DFT results

With TASK, we obtain for interstitial O near the interface of amorphous HfO2 on amorphous In3GaZn2O8 (5.1 Å into the amorphous HfO2 from interface 1, bonded to 3 Hf + 1 O at charge +2, bonded to 3 Hf at charge -2) (remark: one site in one model; one charge is only metastable; the defect moves or rebonds away from this site; the same calculation in HSE06 missed its lab check) a transition level above valence band of amorphous In3GaZn2O8 (+2/0) of -1.33 eV.
With TASK, we obtain for interstitial O near the interface of amorphous Al2O3 on amorphous In3GaZn2O8 (2.6 Å into the amorphous In3GaZn2O8 from interface 2, bonded to 1 O + 1 Zn at charge +1, bonded to 1 Ga + 1 In + 1 Zn at charge -2) (remark: one site in one model; the glass itself may hold the carrier; its depth differs with its charge; the same calculation in HSE06 missed its lab check) a transition level above valence band of amorphous In3GaZn2O8 (0/-2) of 0.48 eV.